Relaxed structures from a DFT study of cyclo[C(O)CCH2CHCCCH2CH2] adsorbed on Ir(100)

They can include metastable forms and reference structures, such as a clean host or a free molecule. Learned potentials proposed many of the starting structures, and made any amorphous part.

A slab (C8H7Ir80O), relaxed in rev-vdW-DF2 with the first 48 atoms held:
96
Lattice="10.9144 0 0 0 10.9144 0 0 0 25" pbc="T T F"
Ir 0 0 6
Ir 2.729 0 6
Ir 5.457 0 6
Ir 8.186 0 6
Ir 0 2.729 6
Ir 2.729 2.729 6
Ir 5.457 2.729 6
Ir 8.186 2.729 6
Ir 0 5.457 6
Ir 2.729 5.457 6
Ir 5.457 5.457 6
Ir 8.186 5.457 6
Ir 0 8.186 6
Ir 2.729 8.186 6
Ir 5.457 8.186 6
Ir 8.186 8.186 6
Ir 1.364 1.364 7.929
Ir 4.093 1.364 7.929
Ir 6.822 1.364 7.929
Ir 9.55 1.364 7.929
Ir 1.364 4.093 7.929
Ir 4.093 4.093 7.929
Ir 6.822 4.093 7.929
Ir 9.55 4.093 7.929
Ir 1.364 6.822 7.929
Ir 4.093 6.822 7.929
Ir 6.822 6.822 7.929
Ir 9.55 6.822 7.929
Ir 1.364 9.55 7.929
Ir 4.093 9.55 7.929
Ir 6.822 9.55 7.929
Ir 9.55 9.55 7.929
Ir 0 0 9.859
Ir 2.729 0 9.859
Ir 5.457 0 9.859
Ir 8.186 0 9.859
Ir 0 2.729 9.859
Ir 2.729 2.729 9.859
Ir 5.457 2.729 9.859
Ir 8.186 2.729 9.859
Ir 0 5.457 9.859
Ir 2.729 5.457 9.859
Ir 5.457 5.457 9.859
Ir 8.186 5.457 9.859
Ir 0 8.186 9.859
Ir 2.729 8.186 9.859
Ir 5.457 8.186 9.859
Ir 8.186 8.186 9.859
Ir 4.113 1.348 11.8
Ir 1.376 1.374 11.816
Ir 6.817 1.373 11.817
Ir 9.555 1.357 11.816
Ir 1.362 4.111 11.808
Ir 4.089 4.09 11.825
Ir 6.82 4.1 11.814
Ir 9.549 4.098 11.8
Ir 1.358 6.835 11.817
Ir 4.074 6.798 11.839
Ir 6.789 6.801 11.84
Ir 9.54 6.844 11.803
Ir 4.102 9.521 11.796
Ir 6.833 9.54 11.802
Ir 1.361 9.562 11.833
Ir 9.565 9.572 11.838
Ir 8.182 0 13.645
Ir 8.189 2.737 13.618
Ir 8.183 5.463 13.633
Ir 10.873 5.497 13.613
Ir 2.721 8.177 13.646
Ir 5.455 8.198 13.64
Ir 8.184 8.191 13.638
Ir 10.906 8.207 13.647
Ir 5.479 10.874 13.626
Ir 5.508 2.643 13.667
Ir 10.882 2.813 13.682
Ir 2.654 5.459 13.739
Ir 5.431 5.508 13.717
Ir 2.761 10.874 13.672
Ir 0.01 0.068 13.78
Ir 2.779 2.665 13.792
C 2.25 1.181 15.221
C 0.846 1.51 15.168
O 5.064 4.008 15.265
C 2.58 4.129 15.328
C 3.838 3.471 15.608
C 0.36 2.748 15.773
C 1.356 3.84 16.238
H 10.322 2.745 16.314
H 0.776 4.776 16.325
H 5.02 1.976 16.524
C 2.97 1.231 16.566
H 3.487 0.274 16.734
C 4.005 2.377 16.657
H 1.709 3.607 17.262
H 2.211 1.322 17.359
H 3.977 2.843 17.659

A slab (C8H7Ir80O), relaxed in rev-vdW-DF2 with the first 48 atoms held:
96
Lattice="10.9144 0 0 0 10.9144 0 0 0 25" pbc="T T F"
Ir 0 0 6
Ir 2.729 0 6
Ir 5.457 0 6
Ir 8.186 0 6
Ir 0 2.729 6
Ir 2.729 2.729 6
Ir 5.457 2.729 6
Ir 8.186 2.729 6
Ir 0 5.457 6
Ir 2.729 5.457 6
Ir 5.457 5.457 6
Ir 8.186 5.457 6
Ir 0 8.186 6
Ir 2.729 8.186 6
Ir 5.457 8.186 6
Ir 8.186 8.186 6
Ir 1.364 1.364 7.929
Ir 4.093 1.364 7.929
Ir 6.822 1.364 7.929
Ir 9.55 1.364 7.929
Ir 1.364 4.093 7.929
Ir 4.093 4.093 7.929
Ir 6.822 4.093 7.929
Ir 9.55 4.093 7.929
Ir 1.364 6.822 7.929
Ir 4.093 6.822 7.929
Ir 6.822 6.822 7.929
Ir 9.55 6.822 7.929
Ir 1.364 9.55 7.929
Ir 4.093 9.55 7.929
Ir 6.822 9.55 7.929
Ir 9.55 9.55 7.929
Ir 0 0 9.859
Ir 2.729 0 9.859
Ir 5.457 0 9.859
Ir 8.186 0 9.859
Ir 0 2.729 9.859
Ir 2.729 2.729 9.859
Ir 5.457 2.729 9.859
Ir 8.186 2.729 9.859
Ir 0 5.457 9.859
Ir 2.729 5.457 9.859
Ir 5.457 5.457 9.859
Ir 8.186 5.457 9.859
Ir 0 8.186 9.859
Ir 2.729 8.186 9.859
Ir 5.457 8.186 9.859
Ir 8.186 8.186 9.859
Ir 9.558 1.346 11.83
Ir 1.377 1.364 11.813
Ir 4.108 1.364 11.815
Ir 6.831 1.366 11.81
Ir 1.364 4.098 11.802
Ir 4.099 4.107 11.8
Ir 6.82 4.092 11.798
Ir 9.544 4.081 11.803
Ir 1.362 6.837 11.817
Ir 4.08 6.843 11.839
Ir 6.808 6.819 11.812
Ir 9.531 6.804 11.804
Ir 9.548 9.536 11.816
Ir 1.366 9.558 11.83
Ir 6.818 9.552 11.815
Ir 4.08 9.556 11.854
Ir 5.51 0.014 13.64
Ir 0.007 2.72 13.633
Ir 5.468 2.741 13.631
Ir 8.188 2.736 13.636
Ir 2.737 2.775 13.618
Ir 8.171 5.437 13.628
Ir 10.911 5.412 13.614
Ir 2.726 5.46 13.64
Ir 5.456 5.457 13.634
Ir 2.793 0.072 13.661
Ir 5.452 8.188 13.653
Ir 8.133 8.173 13.696
Ir 8.217 10.911 13.728
Ir 0.021 8.112 13.777
Ir 2.681 8.215 13.778
Ir 0.026 10.895 13.788
C 9.443 8.734 15.166
C 9.48 10.194 15.229
C 1.351 8.845 15.308
O 2.458 0.033 15.607
C 1.237 10.344 15.611
C 10.253 7.714 15.796
H 9.784 6.743 15.985
C 0.72 7.975 16.402
H 1.24 7.009 16.474
H 9.333 0.914 16.629
C 9.771 10.822 16.578
C 0.395 0.005 16.766
H 0.69 1.062 16.813
H 0.714 8.437 17.405
H 9.305 10.213 17.371
H 0.72 10.465 17.718
